Simulation summary

wurtzite-phase ZnO(0001) ALD starting surface with 5.6 bridging hydroxyls (OH) per nm², reaction O-H* + O-GaMe2* → (O)2GaMe* + CH4 (later ligand exchange; following O-H* + GaMe3 → O-GaMe2* + CH4; the grafted Ga is bonded to one O and one OH of the surface), 1.08 nm² supercell
functional: transition-state theory on ωB97M-V//r2SCAN+rVV10
remark: r2SCAN+rVV10 missed its lab check on barriers; may be largely strain; the polar slab has an unscreened field
log10(k/s⁻¹) from an intermediate at 100 °C: -3.8
log10(k/s⁻¹) from an intermediate at 200 °C: -0.4
log10(k/s⁻¹) from an intermediate at 300 °C: 1.8
log10(k/s⁻¹) from an intermediate at 400 °C: 3.3

gas-phase dissociation SiH2(nBu) → SiH(nBu) + H
functional: PBE0-D3(BJ)//ωB97X-D3(BJ)
remark: not checked against measurements
BDE at 0 K: 2.88 eV

breakdown of CH3NH already adsorbed on ruthenium (0001) into CH3* and NH*
functional: harmonic transition-state theory on rev-vdW-DF2
remark: this method missed its lab check on barriers
log10 of the forward rate constant in s⁻¹ at 200 °C: 0.3
log10 of the forward rate constant in s⁻¹ at 300 °C: 2.6
log10 of the forward rate constant in s⁻¹ at 400 °C: 4.2
log10 of the reverse reaction rate per site in s⁻¹ at unit coverages and 300 °C: -6.5

HfO2/SiO2/(110) Si heterostructure, mean line of the regular Si atoms inside the amorphous SiO2 on the channel's lower face in a stack
functional: r2SCAN ΔSCF on HSE06 geometries
remark: one small model of the interface; includes this model's interface dipole
XPS binding energy of Si 2p with respect to the silicon valence band edge, calibrated to a single experimental line: 102.66 eV

a Si dangling bond (backed by three N) near the interface of Si3N4 on the polar faces of Al0.25Ga0.75N, 5.1 Å into the amorphous Si3N4 from interface 2, the N face, (000-1), of Al0.25Ga0.75N against Si3N4, total charge 0, reaction: Si-H + H′2 → Si-H′ + HH′
functional: r2SCAN + harmonic transition-state theory
remark: one path at one site in one model; only H's modes are counted; no tunnelling; not checked against measurements
deuterium kinetic isotope effect (k_H/k_D) on the forward rate constant at 125 °C: 2.1
deuterium kinetic isotope effect (k_H/k_D) on the forward rate constant at 400 °C: 2.0

gas-phase electron–SiHCl2I collision process yielding the SiHClI⁺ fragment ion, a neutral Cl atom and 2 free electrons
functional: ωB97M-V//ωB97X-D3(BJ)
remark: not checked against measurements
thermochemical threshold E_th(0 K): 12.15 eV

Al segregant at the N-terminated Mo(110)/TiN(111) coincidence interface, most favorable segregation site, 1 solute per 0.98 nm², supercell with 14:13 surface cells, rotation angle 0.8°, in-plane strains in TiN of 0.2% and -2.7%
functional: r2SCAN
remark: an idealized interface, with no sites tried inside the TiN
shortest Al–Mo interatomic distance involving the solute: 2.69 Å
net atomic charge of the Al solute (Bader): 1.05 e
Voronoi volume V_V of solute Al: 16.4 Å^3

rutile SnO2 in P4_2/mnm, #136, H(i), charge +1, Cs symmetry, local vibrational mode: the 2nd highest of 3, a bend or wag of H across its bond to O
functional: r2SCAN
KE(defect H)/KE(mode): 0.96
fractional contribution to the kinetic energy of the mode from one oxygen atom located 0.99 Å from the defect hydrogen: 0.03
polar angle θ of the displacement relative to c (defect H): 90 deg

electron-induced dipolar dissociation of gaseous MoO2Cl2(OH2) into Cl⁻ and MoO2Cl(OH2)⁺
functional: ωB97M-V//ωB97X-D3(BJ)
remark: not checked against measurements
thermochemical threshold E_th(0 K): 7.71 eV

gas-phase reaction MoOCl3 + SiH3N(CH3)2 → MoO(N(CH3)2)Cl2 + SiH3Cl
functional: r2SCAN-D4//ωB97X-D3(BJ)
remark: not checked against measurements
298 K activation enthalpy for the doublet channel measured from the separated-reactant asymptote: -27.3 kJ mol⁻¹

one F atom replacing one O atom in a-InGaZnO4 cooled at a rate of 3 K ps⁻¹, on the oxygen site formerly bound to gallium at 1.85 Å, zinc at 1.97 and 2.14 Å and indium at 2.21 Å
functional: DD-PBE0
remark: a learned potential made the glass; not checked against measurements; one site in one model; includes a lasting rearrangement of the glass
transition level ε(1−/1+) measured down from the CBM: -0.46 eV

gas-phase reaction SeHMe → SeMe + H
functional: a collision-limit estimate on r2SCAN-D4//PBE0-D3(BJ)
remark: not checked against measurements
upper bound on log10(k∞/s⁻¹) at 200 °C: -18.2
upper bound on log10(k∞/s⁻¹) at 300 °C: -12.2
upper bound on log10(k∞/s⁻¹) at 400 °C: -8.0

decomposition of chemisorbed or physisorbed CH3CH2CH3 to surface-bound CH3CH2CH2 and H on N/Ti-terminated TiN(100)
functional: harmonic transition-state theory on rev-vdW-DF2
remark: this method missed its lab check on barriers
log10 of the forward rate constant in s⁻¹ at 200 °C: -2.7
log10 of the forward rate constant in s⁻¹ at 300 °C: -0.2
log10 of the forward rate constant in s⁻¹ at 400 °C: 1.6
log10 of the reverse reaction rate per site in s⁻¹ at unit coverages and 300 °C: 8.9
log10 γ at 300 °C, γ = reaction probability per gas-surface collision: -12.8

SiHCl3/a-Al2O3 with 7.2 surface OH groups per nm², molecular adsorption, coverage 0.90 nm⁻²
functional: r2SCAN+rVV10
remark: one small patch, and a learned potential made the glass; the surface is metastable, as it has a lower form; at best metastable, as a reacted form is lower in r2SCAN+rVV10; a bond of the surface opens
q_ads (Bader, net): 0.01 e
VL shift upon adsorption: 0.61 eV

loss of one H atom from adsorbed CCCHO to the Cu(111) surface, leaving CCCO* and H*
functional: RPBE//rev-vdW-DF2
remark: not checked against measurements
ΔE_rxn (species adsorbed separately): -0.09 eV

fluorine substituting for oxygen in amorphous indium gallium zinc oxide (In:Ga:Zn = 10:1:1), charge -1, as a fluoride ion, with two electrons trapped near it, with F bonded to In at 2.14 Å, In at 2.21 Å
functional: r2SCAN
remark: a learned potential made the glass; the ion has left its site, so it's more like an interstitial near a neutral vacancy; in a larger cell the conduction band may take its electrons
highest harmonic LVM wavenumber of the defect in a rigid host: 412 cm-1
Bader effective charge of that F: -0.81 e

C54-TiSi2, Ge(Ti)
functional: RPBE
remark: not checked against measurements
lowest principal value of the force dipole tensor (positive when it dilates the crystal): 0.9 eV
P_2, elastic dipole tensor eigenvalue with P_1 ≤ P_2 ≤ P_3 (positive for expansion): 4.4 eV
maximum eigenvalue of the elastic dipole tensor P_ij (positive = expansive): 13.7 eV

AlN(10-10) with one NH2 on each surface Al atom and one H on each surface N atom, Al atom (in AlBr2; bonded to 2 Br, and to 3 N of the surface) of the adsorbed product of the step N-H* + AlBr3 → N-AlBr2* + HBr, at a coverage of 1.08/nm²
functional: HSE06 ΔSCF on r2SCAN+rVV10 geometries
remark: its lab check passed, but had no case like this; the product may have lower forms
E_B(Al 2p3/2) − E_B(substrate Al 2p3/2): 1.25 eV

loss of one H atom from adsorbed CH3CCCCH3 to the Mo(110) surface, leaving CH3CCCCH2* and H*
functional: RPBE//rev-vdW-DF2
remark: not checked against measurements
ΔE_rxn (species adsorbed separately): -0.01 eV

amorphous SiO2 surface bearing 4.1 OH groups per nm², reaction [C2H3O2]* + AlMe2(OiPr) → Me* + [C2H3O2]AlMe(OiPr) (AlMe2(OiPr) = isopropoxodimethylaluminium) at a full inhibitor layer of acetic acid (bound by AcOH + OH* → C2H3O2* + H2O; 3.4 per nm²), surface cell area 1.45 nm²
functional: r2SCAN+rVV10
remark: not checked against measurements; one patch of a glass that a learned potential made; the slab has a lower form
energy change of reaction from isolated reactants to adsorbed products: -1.97 eV
ΔE_rxn (separated reactants → separated products): -1.09 eV

a 3-atom Rh cluster on bare monoclinic HfO2(-111), lowest form found, unreacted with the surface
functional: rev-vdW-DF2
remark: the same calculation in r2SCAN+rVV10 missed its lab check; rests on an intact structure that is metastable against reacting with the surface
energy per atom to break the cluster up completely into isolated adatoms on the surface: 0.79 eV
E_detach (one atom to an isolated adatom): 0.90 eV

gaseous MnI
functional: ωB97M(2)//PBE0-D3(BJ)
energy of the broken-symmetry quintet relative to the septet: 52.8 kJ/mol

gas-phase ion-pair formation e⁻ + CoCp2 → CoCp⁺ + Cp⁻ + e⁻
functional: PBE0-D3(BJ)//ωB97X-D3(BJ)
remark: not checked against measurements; a ground state's spin is unsure
thermochemical threshold E_th(0 K): 8.43 eV

the gas-phase dissociation InCl2(OPh)⁺ → InCl(OPh)⁺ (rearranged) + Cl
functional: ωB97M-V//ωB97X-D3(BJ)
remark: not checked against measurements
ΔE_diss(0 K): 3.23 eV